According to RPBE-D3//r²SCAN+rVV10, ZrCl4 adsorbed on bare InAs(110) (coverage 0.64 per nm², intact) (remark: the same calculation in r2SCAN+rVV10 missed its lab check) has an E_ads (negative for stable adsorption) of -1.02 eV.